With hybrid DFT (HSE06), we obtain for a substitutional lead impurity at the zirconium site (17-fold site) in Zr5Ga3O in P63/mcm, hexagonal (1 of 20 replaced) a DOS within ~0.4 eV of EF of 0.445 states/eV per atom.
With r²SCAN-L, we obtain for a substitutional palladium impurity at the iridium site in MgIrCuAl in F-43m, cubic (1 of 8 replaced) (remark: doubtful) a DOS within ~0.4 eV of EF of 0.372 states/eV per atom.